Calculated properties

Formula	Space group	Functional	Theoretical density [g cm⁻³]
rhombohedral MnO6SrTc2	R3	r²SCAN+U	6.13